At the GGA-PBEsol level, alpha-lithium antimonide shows a CBM effective mass of 0.27 m0.
At the PBE+D3(BJ) level, BaMg2P2 (No. 164) shows a CBM effective mass of 0.39 m0.